| Formula | Symmetry | System | Functional | Result |
|---|---|---|---|---|
| (010)-oriented orthorhombic NiRb₂S₂ surface | Immm, no. 71 | 10.7 Å film | r2SCAN | ⟨dNN⟩ 2.629 angstrom; z_max − z_min of the slab's atomic positions 9.922 angstrom; minimum nearest-neighbour distance 2.249 angstrom |
| (010)-oriented monoclinic RuSc₂GeSi surface | C2/m, no. 12 | 8.1 Å film | r2SCAN | ⟨dNN⟩ 2.533 angstrom; z_max − z_min of the slab's atomic positions 6.447 angstrom; minimum nearest-neighbour distance 2.290 angstrom |
| (101̄1)-oriented ilmenite-type calcium tin oxide surface | - | 9.1 Å film | HSE06 | ⟨dNN⟩ 2.053 angstrom; z_max − z_min of the slab's atomic positions 8.546 angstrom; minimum nearest-neighbour distance 1.924 angstrom |
| (010)-oriented orthorhombic ZnPtSr₂ surface | Amm2, no. 38 | 8.9 Å film | r2SCAN | ⟨dNN⟩ 2.796 angstrom; z_max − z_min of the slab's atomic positions 6.959 angstrom; minimum nearest-neighbour distance 2.516 angstrom |
| (101)-oriented tetragonal BiU₂N₂ surface | I4/mmm, no. 139 | 11.0 Å film | PBEsol | ⟨dNN⟩ 2.376 angstrom; z_max − z_min of the slab's atomic positions 9.457 angstrom; minimum nearest-neighbour distance 2.100 angstrom |
| Sc3IrGa2Al3 | P-62m | (10-10) surface, 11.5 Å film | r2SCAN | ⟨dNN⟩ 2.637 angstrom; z_max − z_min of the slab's atomic positions 10.29 angstrom; minimum nearest-neighbour distance 2.572 angstrom |
| Cd3HgSe4 | Pmc21 | (010) surface, 14.9 Å film | HSE06 | ⟨dNN⟩ 2.616 angstrom; z_max − z_min of the slab's atomic positions 13.01 angstrom; minimum nearest-neighbour distance 2.519 angstrom |
| (100)-oriented monoclinic Hf₃C₂O surface | C2/m, no. 12 | 9.7 Å film | r2SCAN | ⟨dNN⟩ 2.202 angstrom; z_max − z_min of the slab's atomic positions 7.946 angstrom; minimum nearest-neighbour distance 2.133 angstrom |
| (100)-oriented orthorhombic MoHfN₂ surface | Pnma, no. 62 | 13.6 Å film | r2SCAN | ⟨dNN⟩ 2.105 angstrom; z_max − z_min of the slab's atomic positions 12.63 angstrom; minimum nearest-neighbour distance 1.869 angstrom |
| (110)-oriented cubic SnRuMnTi surface | F4̄3m, no. 216 | 6.5 Å film | PBEsol | ⟨dNN⟩ 2.554 angstrom; z_max − z_min of the slab's atomic positions 4.950 angstrom; minimum nearest-neighbour distance 2.444 angstrom |
| La3Ti2N6 | I4/mmm | (101) surface, 11.6 Å film | r2SCAN | ⟨dNN⟩ 2.099 angstrom; z_max − z_min of the slab's atomic positions 11.08 angstrom; minimum nearest-neighbour distance 1.880 angstrom |
| (010)-oriented triclinic Nb₃Ta₁₀ surface | P1̄, no. 2 | 10.8 Å film | r2SCAN | ⟨dNN⟩ 2.714 angstrom; z_max − z_min of the slab's atomic positions 9.788 angstrom; minimum nearest-neighbour distance 2.547 angstrom |
| TaSiP | - | slab cut parallel to the (100) plane, about 8 Å thick (on the ordered crystal's own axes), with W for the outermost Ta | PBEsol | ⟨dNN⟩ 2.477 angstrom; thickness excluding van der Waals radii 7.000 angstrom; substituent–host NN distance in the slab 2.432 angstrom |
| (010)-oriented monoclinic Zn₂CdSe₃ surface | Cc, no. 9 | 18.4 Å film | HSE06 | ⟨dNN⟩ 2.476 angstrom; z_max − z_min of the slab's atomic positions 16.86 angstrom; minimum nearest-neighbour distance 2.389 angstrom |
| (110)-oriented orthorhombic Au₆PdMg surface | Fmmm, no. 69 | 9.3 Å film | r2SCAN | ⟨dNN⟩ 2.832 angstrom; z_max − z_min of the slab's atomic positions 7.132 angstrom; minimum nearest-neighbour distance 2.769 angstrom |
| (010)-oriented monoclinic Zn₄SSe₃ surface | Cm, no. 8 | 5.9 Å film | HSE06 | ⟨dNN⟩ 2.359 angstrom; z_max − z_min of the slab's atomic positions 4.316 angstrom; minimum nearest-neighbour distance 2.271 angstrom |
| (100)-oriented monoclinic Ga₅InN₆ surface | C2, no. 5 | 4.9 Å film | HSE06 | ⟨dNN⟩ 1.882 angstrom; z_max − z_min of the slab's atomic positions 3.501 angstrom; minimum nearest-neighbour distance 1.839 angstrom |
| (112̄0)-oriented hexagonal Nb₂TiN₃ surface | P6̄m2, no. 187 | 4.4 Å film | r2SCAN | ⟨dNN⟩ 2.057 angstrom; z_max − z_min of the slab's atomic positions 2.778 angstrom; minimum nearest-neighbour distance 1.969 angstrom |
| (100)-oriented tetragonal Cu₂MnMgS₄ surface | I4̄2m, no. 121 | 5.3 Å film | r2SCAN | ⟨dNN⟩ 2.195 angstrom; z_max − z_min of the slab's atomic positions 5.167 angstrom; minimum nearest-neighbour distance 2.145 angstrom |
| TaNb2Al9 | C2/m | (100) surface, 12.8 Å film | r2SCAN | ⟨dNN⟩ 2.692 angstrom; z_max − z_min of the slab's atomic positions 11.71 angstrom; minimum nearest-neighbour distance 2.624 angstrom |
| CsHg2GaSe4 | I222 | (010) surface, 12.4 Å film | HSE06 | ⟨dNN⟩ 2.606 angstrom; z_max − z_min of the slab's atomic positions 11.39 angstrom; minimum nearest-neighbour distance 2.426 angstrom |
| (100)-oriented tetragonal RhIrLaAs₂ surface | P4/nmm, no. 129 | 8.6 Å film | r2SCAN | ⟨dNN⟩ 2.552 angstrom; z_max − z_min of the slab's atomic positions 7.069 angstrom; minimum nearest-neighbour distance 2.399 angstrom |
| orthorhombic LiTaO₃ (lithium tantalate) | Cmcm, no. 63 | (010) facet, 3.8 Å film | PBEsol | ⟨dNN⟩ 1.888 angstrom; z_max − z_min of the slab's atomic positions 2.303 angstrom; minimum nearest-neighbour distance 1.819 angstrom |
| (010)-oriented monoclinic Nb₆Ti₂Zr surface | C2/m, no. 12 | 9.2 Å film | r2SCAN | ⟨dNN⟩ 2.698 angstrom; z_max − z_min of the slab's atomic positions 7.431 angstrom; minimum nearest-neighbour distance 2.590 angstrom |